crystal, theory, remark, bond dissociation energy at 0 K [eV]
gas-phase dissociation Sc(NEtMe)2(OH) → Sc(NEtMe)2 + OH, PBE0-D3(BJ)//ωB97X-D3(BJ), not checked against measurements, 5.35